Within BEEF-vdW, monoclinic VTe2 is found to have a volume of 25.7 Å³ per atom.
Within PET-OMat-S (machine-learned potential), Al5ScLu4 (No. 123) (remark: without LO-TO splitting) is found to have a highest zone-center phonon of 264 cm⁻¹.
CrVN (No. 162) was studied in PBEsol+DMFT, where its calculated band gap equals 0.00 eV.
Within HSE06, Al3Cu2RhSc3 (No. 189) (remark: doubtful: it includes the strain energy of another functional's geometry) is found to have a formation energy of -0.67 eV per atom.
CdCa3S4 (No. 47) was studied in mBJ, where its onset of strong absorption (10 per μm) equals 4.172 eV, its reflectance at 589 nm equals 15.19 %, its refractive index at 589 nm equals 2.277, its extinction coefficient at 589 nm equals 0.000, its refractive index at 193 nm equals 2.341 and its extinction coefficient at 193 nm equals 1.584.
Within r²SCAN, SnNiIr2 (No. 123) is found to have an elastic Debye temperature of 353.5 K.
Rb2SCl4Br2 (No. 139) was studied in r²SCAN, where its volume equals 28.9 Å³ per atom.
Within PET-OMAD-S (machine-learned potential), In5B3As5Sb3 (No. 160) is found to have a shear modulus (Hill average) of 14.10 GPa, a Young's modulus (Hill average) of 38.96 GPa, an elastic constant C11 of 58.51 GPa, an elastic constant C12 of 41.96 GPa, an elastic constant C13 of 51.54 GPa and an elastic constant C33 of 130.2 GPa.
Within r²SCAN, NiCuO2 (No. 98) (biaxially strained by +2% in the (100) plane) (remark: doubtful) is found to have an energy relative to the unstrained cell of 5.434 meV/atom.
Within PBEsol, Fe2CoNiB4 (Amm2) (+1% biaxial strain in the (010) plane, other dimensions held) (remark: doubtful) is found to have an energy relative to the unstrained cell of 3.460 meV/atom.
Within HSE06, TiCr5Al2 (P-4m2) is found to have a density of states within about 0.2 eV of the Fermi level of 0.330 states/eV per atom.
P4SO6 (No. 14) (at a pressure of 1 GPa) was studied in r2SCAN+D3(BJ), where its longest distance from P to its first shell of neighbours equals 1.683 Å and its change in volume equals -6.687 %.
Within PET-OMat-S (machine-learned potential), NiCo5MoTa (No. 123) (remark: without LO-TO splitting) is found to have a highest zone-center phonon of 250 cm⁻¹.
Pb2Ta (No. 70) (under uniaxial strain of +2% in the [010] direction) was studied in PET-OMat-S (machine-learned potential), where its volume equals 24.9 Å³ per atom.
Within PBEsol, ZnCaSi (No. 194) (biaxially strained by -2.25% in the (0001) plane) is found to have a calculated band gap of 0.00 eV.
Within LDA, rock-salt NpS is found to have an elastic constant C12 of 10.52 GPa, an elastic constant C44 of 22.83 GPa, a largest spin moment on one atom of 3.131 μB, a Poisson's ratio (Hill average) of 0.294, a longitudinal speed of sound in a polycrystal of 4.104 km/s and a transverse speed of sound in a polycrystal of 2.216 km/s. In the lab, it shows an ordered moment of 0.9 μB (NaCl type, for Np).